Computed values

## Cu2BeSiS4 [I-42m], S vacancy, in the growth that favours it most
r2SCAN with HSE06 band edges results
defect formation energy ΔH$_D$,q (q = +2, E$_F$ = E$_V$): 1.71 eV
defect formation energy ΔH$_D$,q (q = +1, E$_F$ = E$_V$): 2.51 eV
defect formation energy ΔH$_D$,q (q = 0, E$_F$ = E$_V$): 1.85 eV
defect formation energy ΔH$_D$,q (q = -1, E$_F$ = E$_V$): 3.61 eV
defect formation energy ΔH$_D$,q (q = -2, E$_F$ = E$_V$): 5.69 eV

## Sc$_2$V$_3$Si$_4$ (110) surface [P4$_1$2$_1$2], outermost layer Sc$_4$VSi$_4$, subsurface 2 Si
r²SCAN results
Δz of surface Si (positive away from the slab center): 0.08 Å
Δz of surface Sc (positive away from the slab center): 0.00 Å
Δz of surface V (positive away from the slab center): -0.17 Å

## ordered Sn$_{0.5}$Ge$_{0.5}$Te [R3m], Ni$_\text{Ge}$ center
r2SCAN+rVV10 with HSE06 band edges results
(0/-2) thermodynamic transition level above the valence band edge: 0.14 eV
(0/-2) thermodynamic transition level below the conduction band edge: 0.14 eV

## La2MgO4 [I4/mmm], (001) surface, ending in O over La, from the bulk band edges
r²SCAN results
ionisation energy: 4.8 eV

## Hg$_4$BeSe$_5$ [I$\bar{4}$], Se$_\text{Hg}$ center, growth conditions most conducive to defect formation
r2SCAN+rVV10 with HSE06 band edges results
remark: further charges may be stable
defect formation energy ΔH$_D$,q (q = +2, E$_F$ = E$_V$): 0.86 eV
defect formation energy ΔH$_D$,q (q = +1, E$_F$ = E$_V$): 1.01 eV
defect formation energy ΔH$_D$,q (q = 0, E$_F$ = E$_V$): 1.20 eV

## CoPd$_2$Se$_2$ (101) surface [Ibam], outermost layer Pd, subsurface Se
r²SCAN results
work function φ: 5.1 eV

## ordered Cd$_{0.5}$Zn$_{0.5}$Se [R3m], Li$_\text{Zn}$ center
DD-RSH-CAM results
remark: further charges may be stable
(+1/-1) thermodynamic transition level above the valence band edge: 0.11 eV
(+1/-1) thermodynamic transition level below the conduction band edge: 2.14 eV

## Mg$_3$PdO$_2$(BO$_3$)$_2$ (111) surface [C2/m], outermost layer O, subsurface a half layer of Mg$_2$B$_2$, 2 O, O and MgPd
r²SCAN results
Δz of surface O (positive away from the slab center): -0.30 Å

## α-quartz silicon(IV) oxide, Br diffusing interstitially, q=+1
RPA+ on r2SCAN's orbitals results
remark: this method missed its lab check
E$_m$ along [0 0 1]: 0.46 eV

## Ca$_3$GaO (210) surface [Pm$\bar{3}$m], outermost layer a half layer of Ca$_2$O, subsurface CaGa
r²SCAN results
work function φ: 2.7 eV

## K2MnF4 [I4/mmm], (001) surface, ending in F over K
r2SCAN+U results
surface energy: 0.3 J m⁻²

## Sr2RhO3 [Immm], (101) surface, ending in Sr over O
r²SCAN results
Δz of surface Sr (positive away from the slab center): -0.24 Å